First-principles data

Within PBEsol, orthorhombic Ti₂Zr₄BSb₂ [Amm2] is found to have a volume of 19 Å³ per atom.
Within PET-OMAD-S (machine-learned potential), trigonal Sn₂InTe₃ [P-3m1] is found to have a volume of 30 Å³ per atom.
tetragonal Zr₄CN [I4₁md] was studied in r2SCAN, where its volume equals 17 Å³ per atom.
rhombohedral Mo₂O₃ [R-3c] was studied in PET-OMAD-S (machine-learned potential), where its volume equals 10 Å³ per atom.
monoclinic BaAs₂P [C2/m] was studied in r2SCAN, where its volume equals 27 Å³ per atom.
CaZnPH [Cmc21] was studied in PBEsol, where its volume equals 16 Å³ per atom.
Within PBEsol, Zr4AsSeS4 [Cm] is found to have a volume of 21 Å³ per atom.
Within r2SCAN, rhombohedral Sn₂InAu [R3m] is found to have a volume of 27 Å³ per atom.
Within r2SCAN, orthorhombic CuAg₄ [Pmmm] is found to have a volume of 16 Å³ per atom.
Within PET-OMat-S (machine-learned potential), tetragonal GaAu₂Y₃ [P4/mmm] is found to have a volume of 23 Å³ per atom.
Within PET-OMat-S (machine-learned potential), tetragonal MnSi₂ [I4/mmm] is found to have a volume of 12 Å³ per atom.
orthorhombic NiCoYbSi₂ [F222] was studied in MACE-MPA-0 (machine-learned potential), where its volume equals 15 Å³ per atom.
Within MACE-MPA-0 (machine-learned potential), tetragonal Cu₂Ag₃ [I4/mmm] is found to have a volume of 16 Å³ per atom.
Within r²SCAN+rVV10, trigonal PbThBr₆ [P-31c] is found to have a volume of 36 Å³ per atom.
tetragonal Ra₂TeH₂ [I4/mmm] was studied in r2SCAN, where its volume equals 30 Å³ per atom.
Within PBEsol, BaAu3Si [P4/nmm] is found to have a volume of 22 Å³ per atom.
Within r2SCAN, rhombohedral Mg₈N₄HF₃ [R-3m] is found to have a volume of 11 Å³ per atom.
Within PET-OMAD-S (machine-learned potential), tetragonal SnIn₂AgCu₂ [P-4m2] is found to have a volume of 20 Å³ per atom.
La2Ir2ZnPd [C2/m] was studied in r²SCAN+SOC, where its volume equals 19 Å³ per atom.
Within r2SCAN, triclinic Sn₈Pd₅Ni [P1] is found to have a volume of 20 Å³ per atom.
orthorhombic PdV₂Ta₃ [Cmmm] was studied in optPBE-vdW, where its volume equals 16 Å³ per atom.
cubic SnHf₃O₈ [P-43m] was studied in Hartree-Fock, where its volume equals 11 Å³ per atom.
Within PBEsol, tetragonal Hg₄CdS₂Se₃ [I-4m2] (remark: doubtful: it relaxed to a cell whose proportions differ from the given one's by over 8%) is found to have a volume of 27 Å³ per atom.
Within MACE-MPA-0 (machine-learned potential), Sr2CdO3 [Immm] is found to have a volume of 17 Å³ per atom.